{"compound": "a-Al₂O₃ (7.2 OH/nm²)", "system": "reaction [C8H18O3P]* + Mo(CO)6 → [C8H18O3P]Mo(CO)5* + CO at a full inhibitor layer of octylphosphonic acid (bound by OctPO3H2 → OctPO3H2*; 4.5 per nm²), less one molecule per cell,, 1.11 nm² surface unit cell", "method": "rev-vdW-DF2//r²SCAN+rVV10", "remark": "not checked against measurements; one patch of a glass that a learned potential made; the reference layer relaxed to a lower form; the slab has a lower form", "transition-state energy (relative to the separated reactants) [eV]": 1.39, "activation barrier (from the adsorbed state) [eV]": 1.90, "reaction energy (from the separated reactants to the adsorbed products) [eV]": 1.32, "reaction energy (from the separated reactants to the separated products) [eV]": 0.57}
{"compound": "bare Cu(111) surface", "system": "(benzene)(1,3-cyclohexadiene)ruthenium adsorbed on a full inhibitor layer of aniline (bound by aniline → C6H6N* + ½ H2; 5.4 per nm²), less one molecule per cell,, lateral cell area 1.48 nm², under 10 Pa of gas", "method": "transition-state theory on rev-vdW-DF2//r²SCAN+rVV10", "remark": "not checked against measurements; with estimated vibrations", "log10 of the equilibrium fractional coverage by the intact molecule, ignoring reactions (250 °C)": -9.1}
{"compound": "NH/TiN(111) (1 ML, adsorbed at the next-layer N sites)", "system": "reaction Ru(tmm)(CO)3 → Ru(tmm)(CO)2* + CO (Ru(tmm)(CO)3 = tricarbonyl(trimethylenemethane)ruthenium), lateral cell area 0.93 nm², under 10 Pa of gas", "method": "transition-state theory on rev-vdW-DF2//r²SCAN+rVV10", "remark": "this method missed its lab check on sticking probabilities", "Arrhenius activation energy of the reaction from the adsorbed state (250 °C) [eV]": 1.64, "log10 of the rate constant of the reaction from the adsorbed state in s⁻¹ (250 °C)": -1.6, "log10 of the reaction probability per collision (250 °C)": -15.6}
{"compound": "hydroxylated rutile SnO2(110), with 4.7 terminal OH and 4.7 bridging OH per nm²", "system": "reaction O-H* + MoO2Cl2 → O-MoOCl2(OH)*, 1.29 nm² cell", "method": "optB88-vdW//r²SCAN+rVV10", "remark": "r2SCAN+rVV10 missed its lab check on barriers; a lower path may exist; other bonds change too; sensitive to the slab's thickness", "activation barrier (from the adsorbed state) [eV]": 0.47, "transition-state energy (relative to the separated reactants) [eV]": -0.40}
{"compound": "Si-OH/Ge-H-terminated Si₀.₅Ge₀.₅(100), every dimer having OH on its Si and H on its Ge, on alternate sides of the row", "system": "reaction Ge-H* + RuO4 → Ge-(RuO4·H)*, lateral cell area 1.22 nm², under 10 Pa of gas", "method": "transition-state theory on optB88-vdW//r²SCAN+rVV10", "remark": "r2SCAN+rVV10 missed its lab check on sticking probabilities; a lower, reacted state exists; an electron probably moves on adsorption; its electronic state is in doubt; one random arrangement of the alloy", "log10 of the net rate per site in s⁻¹, ignoring competing reactions (150 °C)": 4.3, "log10 of the net rate per site in s⁻¹, ignoring competing reactions (250 °C)": 4.3, "log10 of the net rate per site in s⁻¹, ignoring competing reactions (350 °C)": 4.2, "log10 of the net rate per site in s⁻¹, ignoring competing reactions (450 °C)": 4.2}
{"compound": "wurtzite CoO(0001) with 5.7 bridging OH per nm² (a model of native cobalt oxide)", "system": "reaction Ru(EtCp)2 → C14H17Ru* + H* (by C-H scission, and then H2O leaves to the gas; Ru(EtCp)2 = bis(ethylcyclopentadienyl)ruthenium) at a full inhibitor layer of (dimethylamino)trimethylsilane (bound by SiMe3(NMe2) + H* → SiC3H9* + C2H7N; 2.8 per nm²), lateral cell area 1.40 nm², under 10 Pa of gas", "method": "transition-state theory on r²SCAN+rVV10", "remark": "not checked against measurements; from a constrained structure, not a true saddle; the highest top is that of the by-product's leaving; the true top may be higher; with estimated vibrations", "Arrhenius activation energy of the reaction from the adsorbed state (250 °C) [eV]": 2.85, "log10 of the prefactor of the reaction from the adsorbed state in s⁻¹ (250 °C)": 13.2, "log10 of the rate constant of the reaction from the adsorbed state in s⁻¹ (250 °C)": -14.3, "log10 of the reaction probability per collision (250 °C)": -27.9}
{"compound": "bare NiAl(110) slab", "system": "reaction Ru(EtCp)2 → C14H17Ru* + H* (by C-H scission; Ru(EtCp)2 = bis(ethylcyclopentadienyl)ruthenium) at a full inhibitor layer of butanethiol (bound by BuSH → C4H9S* + ½ H2; 6.5 per nm²), less one molecule per cell,, lateral cell area 0.92 nm², under 10 Pa of gas", "method": "transition-state theory on r²SCAN+rVV10", "remark": "not checked against measurements; a higher saddle may lie on the way; a lower path may exist; the reference layer relaxed to a lower form; with estimated vibrations", "Arrhenius activation energy of the reaction from the adsorbed state (250 °C) [eV]": 3.69, "log10 of the prefactor of the reaction from the adsorbed state in s⁻¹ (250 °C)": 14.0, "log10 of the rate constant of the reaction from the adsorbed state in s⁻¹ (250 °C)": -21.5, "log10 of the reverse rate constant in s⁻¹ (250 °C)": 3.9, "log10 of the reaction probability per collision (250 °C)": -33.5}
{"compound": "bare Mo(110) surface", "system": "reaction MoO2Cl2 → MoO2Cl2* (between the inhibitors) at a full inhibitor layer of hexanethiol (bound by HexSH → C6H13S* + ½ H2; 5.9 per nm²), lateral cell area 1.54 nm², under 10 Pa of gas", "method": "transition-state theory on optB88-vdW//r²SCAN+rVV10", "remark": "not checked against measurements; from a constrained structure, not a true saddle; the inhibitors move aside, over an unknown barrier; the top may be a constrained point on the way into the layer; with estimated vibrations", "Arrhenius activation energy of the reaction from the adsorbed state (400 °C) [eV]": 2.15, "log10 of the rate constant of the reaction from the adsorbed state in s⁻¹ (400 °C)": -4.0, "log10 of the reaction probability per collision (400 °C)": -16.2}
{"compound": "a-HfO₂ (6.7 OH/nm²)", "system": "reaction HfCl4 → HfCl3* + Cl* at a full inhibitor layer of butyltrihydroxysilane (bound by Si(nBu)(OH)3 + OH* → SiC4H11O3* + H2O; 4.2 per nm²), lateral cell area 1.19 nm², under 10 Pa of gas", "method": "transition-state theory on r²SCAN+rVV10", "remark": "not checked against measurements; a lower path may exist; from a constrained structure, not a true saddle; one patch of a glass that a learned potential made; the product can fall back, so it assumes a further step that takes 1 s; the reference layer relaxed to a lower form; the top is only an upper limit; the top may be a constrained point on the way into the layer; with estimated vibrations", "log10 of the net rate per site in s⁻¹, ignoring competing reactions (150 °C)": -12.7, "log10 of the net rate per site in s⁻¹, ignoring competing reactions (250 °C)": -12.9, "log10 of the net rate per site in s⁻¹, ignoring competing reactions (350 °C)": -12.9}
{"compound": "a-SiO₂ (4.1 OH/nm²)", "system": "reaction Mo(CO)6 → Mo(CO)5* + CO at a full inhibitor layer of octylphosphonic acid (bound by OctPO3H2 + OH* → PC8H18O3* + H2O; 4.1 per nm²), less one molecule per cell,, 1.45 nm² surface unit cell", "method": "ωB97M-V//r²SCAN+rVV10", "remark": "not checked against measurements; an unconfirmed saddle; one patch of a glass that a learned potential made; the reference layer relaxed to a lower form; the slab has a lower form", "transition-state energy (relative to the separated reactants) [eV]": 1.36, "activation barrier (from the adsorbed state) [eV]": 1.90, "shift of the transition-state energy by the inhibitor (inhibited less uninhibited surface, each at its best site) [eV]": 1.14}
{"compound": "β-phase Si₃N₄ (0001) facet with areal densities [Cl] = 6.0 nm⁻² and [NH] = 6.0 nm⁻²", "system": "reaction Cl* + MoF6 → F* + MoF5Cl, 1.50 nm² surface unit cell", "method": "optB88-vdW//r²SCAN+rVV10", "remark": "not checked against measurements", "reaction energy (from the separated reactants to the adsorbed products) [eV]": -0.78, "reaction energy (from the separated reactants to the separated products) [eV]": -0.36, "desorption energy of the gaseous product [eV]": 0.42}
{"compound": "Si(100)-(2×1), with one OH and one H on each dimer, and every OH on the same side of the row", "system": "reaction Si-H* + MoCl5 → Si-Cl* + MoHCl4, 1.18 nm² cell", "method": "optB88-vdW//r²SCAN+rVV10", "remark": "not checked against measurements", "reaction energy (from the separated reactants to the adsorbed products) [eV]": -0.81, "reaction energy (from the separated reactants to the separated products) [eV]": -0.16, "desorption energy of the gaseous product [eV]": 0.66}
{"compound": "bare Ru(0001)", "system": "bis(cyclopentadienyl)dimethylhafnium adsorbed on a full inhibitor layer of aniline (bound by aniline → C6H6N* + ½ H2; 1.9 per nm²), 1.57 nm² cell, gas at 10 Pa", "method": "transition-state theory on rev-vdW-DF2//r²SCAN+rVV10", "remark": "not checked against measurements; with estimated vibrations", "log10 of the equilibrium fractional coverage by the intact molecule, ignoring reactions (250 °C)": -7.8}
{"compound": "a-WO₃ surface (4.1 OH nm⁻²) representing the native oxide of tungsten", "system": "reaction C5H13O2Si* + H2 → C5H14O2Si + H* at a full inhibitor layer of trimethoxy(propyl)silane (bound by Si(nPr)(OMe)3 + H* → SiC5H13O2* + CH4O; 2.0 per nm²), 1.46 nm² surface unit cell", "method": "r²SCAN+rVV10", "remark": "this method missed its lab check on layers' densities and losses; one patch of a glass that a learned potential made", "reaction energy (from the separated reactants to the adsorbed products) [eV]": 1.17, "reaction energy (from the separated reactants to the separated products) [eV]": 2.08, "desorption energy of the gaseous product [eV]": 0.90}
{"compound": "bare Rh(111)", "system": "tricarbonyl(trimethylenemethane)ruthenium adsorbed on a full inhibitor layer of aniline (bound by aniline → C6H6N* + ½ H2; 3.0 per nm²), less one molecule per cell,, 0.99 nm² cell", "method": "r²SCAN+rVV10", "remark": "not checked against measurements; r2SCAN+rVV10's magnetism here may be an artefact", "molecular adsorption energy (negative if bound) [eV]": -0.84}
{"compound": "bare W(110) surface", "system": "reaction WF6 → WF5* + F* at a full inhibitor layer of aniline (bound by aniline → C6H6N* + ½ H2; 2.7 per nm²), less one molecule per cell,, 1.48 nm² surface unit cell", "method": "r²SCAN+rVV10", "Bader charge of the reacting F atom at the transition state [e]": -0.74}
{"compound": "Ge(100)-(2×1), with one H on each dimer atom", "system": "reaction Ge-H* + MoF6 → Ge-F* + MoHF5, 1.28 nm² cell, gas at 10 Pa", "method": "transition-state theory on rev-vdW-DF2//r²SCAN+rVV10", "remark": "this method missed its lab check on sticking probabilities; a higher saddle may lie on the way; an electron probably moves on adsorption; the path was followed in a higher electronic state", "Arrhenius activation energy of the reaction from the adsorbed state (250 °C) [eV]": 1.04, "log10 of the rate constant of the reaction from the adsorbed state in s⁻¹ (250 °C)": 1.0}
{"compound": "bare Co(0001) surface", "system": "reaction Ru(acac)2(CO)2 → Ru(acac)(CO)2* + acac* (Ru(acac)2(CO)2 = bis(acetylacetonato)dicarbonylruthenium), lateral cell area 1.47 nm², under 10 Pa of gas", "method": "transition-state theory on r²SCAN+rVV10", "remark": "this method missed its lab check on sticking probabilities; a higher saddle may lie on the way; crowded by its periodic images; the adsorbed molecule has a nearly broken bond", "log10 of the net rate per site in s⁻¹, ignoring competing reactions (150 °C)": 1.8, "log10 of the net rate per site in s⁻¹, ignoring competing reactions (250 °C)": 3.8, "log10 of the net rate per site in s⁻¹, ignoring competing reactions (350 °C)": 4.0, "log10 of the net rate per site in s⁻¹, ignoring competing reactions (450 °C)": 4.0}
{"compound": "hydroxylated hexagonal La2O3(0001), with 10.0 OH per nm²", "system": "reaction Ru(tmm)(CO)3 → Ru(tmm)(CO)2* + CO (Ru(tmm)(CO)3 = tricarbonyl(trimethylenemethane)ruthenium) at a full inhibitor layer of butanethiol (bound by BuSH + OH* → C4H9S* + H2O; 5.8 per nm²), less one molecule per cell,, 1.20 nm² cell, gas at 10 Pa", "method": "transition-state theory on r²SCAN+rVV10", "remark": "not checked against measurements; from a constrained structure, not a true saddle; the final products' energy is unknown; the slab has a lower form; the surface has many forms, and lower ones may exist; with estimated vibrations", "log10 of the net rate per site in s⁻¹, ignoring competing reactions (150 °C)": -40.5, "log10 of the net rate per site in s⁻¹, ignoring competing reactions (250 °C)": -33.0, "log10 of the net rate per site in s⁻¹, ignoring competing reactions (350 °C)": -27.9}
{"compound": "amorphous MoO₃ with 4.1 × 10¹⁴ OH/cm² (model of Mo native oxide)", "system": "H2 adsorbed on a full inhibitor layer of ethanol (bound by EtOH + OH* → C2H5O* + H2O; 3.4 per nm²), lateral cell area 1.46 nm², under 10 Pa of gas", "method": "transition-state theory on HSE06-D3(BJ)//r²SCAN+rVV10", "remark": "r2SCAN+rVV10 missed its lab check on layers' densities and losses; one patch of a glass that a learned potential made", "log10 of the equilibrium fractional coverage by the intact molecule, ignoring reactions (250 °C)": -8.1}
{"compound": "Si₀.₅Ge₀.₅(100)-(2×1) with one H on each dimer atom versus amorphous SiO₂ with 4.1 OH per nm²", "system": "initial uptake of Si3H8 with no inhibitor, at 10 Pa precursor", "method": "transition-state theory on rev-vdW-DF2//r²SCAN+rVV10 (no better than guessing on published processes)", "remark": "this method missed its lab check on sticking probabilities; first steps on ideal surfaces, not a film's selectivity; one patch of a glass that a learned potential made; the slab has a lower form; this approach missed its lab check on selectivity", "log10 of the uptake rate on H-terminated SiGe over that on SiO2 (400 °C)": -1.8, "log10 of the uptake rate on H-terminated SiGe over that on SiO2 (500 °C)": -1.4, "log10 of the uptake rate on H-terminated SiGe over that on SiO2 (600 °C)": -1.1}
{"compound": "Cu2O(100) with 5.6 bridging OH per nm² (a model of copper's native oxide), carrying the product of Mo(C6H6)2 → C12H11Mo* + H* (by C-H scission)", "system": "reaction Mo(C6H6)(C6H5)* + H2 → Mo(C6H5)(H2)* + C6H6 (with the co-reactant's H-H bond parted), lateral cell area 1.43 nm², under 10 Pa of gas", "method": "transition-state theory on r²SCAN+rVV10", "remark": "not checked against measurements; a higher saddle may lie on the way; a lower path may exist; an approximate top, which may be no true saddle; an unconfirmed saddle; the precursor's own reaction is doubtful; with estimated vibrations", "log10 of the net rate per site in s⁻¹, ignoring competing reactions (150 °C)": -12.9, "log10 of the net rate per site in s⁻¹, ignoring competing reactions (250 °C)": -9.7, "log10 of the net rate per site in s⁻¹, ignoring competing reactions (350 °C)": -7.5, "log10 of the net rate per site in s⁻¹, ignoring competing reactions (450 °C)": -5.9}
{"compound": "clean C54-TiSi₂(001) surface", "system": "tetrakis(dimethylamido)hafnium adsorbed on a full inhibitor layer of 3-hexyne (bound by hexyne → C6H9* + H*; 2.6 per nm²), less one molecule per cell,, 1.57 nm² surface unit cell", "method": "transition-state theory on optB88-vdW//r²SCAN+rVV10", "remark": "not checked against measurements; the slab has a lower form; with estimated vibrations", "log10 of the rate constant of molecular desorption in s⁻¹ (150 °C)": 1.1, "log10 of the rate constant of molecular desorption in s⁻¹ (250 °C)": 5.5, "log10 of the rate constant of molecular desorption in s⁻¹ (350 °C)": 8.5}